DFT results

We ran HSE06+D3 on InGeSe (No. 166) and found that its mean lattice thermal conductivity with one isotope of each element at 300 K by the Boltzmann equation in HSE06 is 12.61 W/(m K).